amorphous Ru30Al45N25, melt-quenched; r2SCAN on PBEsol geometries (remark: its elements have begun to separate, so it may depend on the cell's size; not fully relaxed; a learned potential made the glass); electronic density of states at the Fermi energy: 0.38 states/(eV atom)